otherwise H-terminated Si(110), reaction SiHCl3(g) → SiHCl2* + Cl* (dissociative adsorption) at two bonded surface atoms (bare Si and bare Si), cell cross-section 1.25 nm² parallel to the surface by transition-state theory on r2SCAN+rVV10 (remark: this method missed its lab check on barriers) => log10(k/s⁻¹) from the adsorbed state at 800 °C 10.8, log10(k/s⁻¹) from the adsorbed state at 1000 °C 11.0